First-principles data

DFT (r2SCAN) predicts that Al₃Fe₄Mo in P4/mmm, tetragonal has a ρλ product along the least favorable axis of 23.6 ×10⁻¹⁶ Ω m².
r2SCAN+rVV10 gives MnSeS in C2/m a ρλ product along the least favorable axis of 217 ×10⁻¹⁶ Ω m² and a spin polarization of the current of 94 %.
DFT (r2SCAN) gives Ca₂CoC₂N₂ in Ibam, orthorhombic a ρλ product along the least favorable axis of 178 ×10⁻¹⁶ Ω m² and a spin polarization of the current of 28 %.
DFT (r2SCAN) predicts that Ga₂Sc₁₃ in P-1, triclinic has a ρλ product along the least favorable axis of 60.2 ×10⁻¹⁶ Ω m² and a spin polarization of the current of 13 %.
DFT (r2SCAN) predicts that In₂Sr₃Si₄ in C2/m, monoclinic has a ρλ product along the least favorable axis of 156 ×10⁻¹⁶ Ω m².
DFT (r2SCAN) predicts that Zn₅MgSr₂ in Cmcm, orthorhombic has a ρλ product along the least favorable axis of 26.3 ×10⁻¹⁶ Ω m².
DFT (r2SCAN) gives Zn₃PdBa₄ in Pmm2, orthorhombic a ρλ product along the least favorable axis of 72.8 ×10⁻¹⁶ Ω m².
DFT (r2SCAN) predicts that Pd₂Ru₂La₃Ge₄ in Immm, orthorhombic has a ρλ product along the least favorable axis of 29.2 ×10⁻¹⁶ Ω m².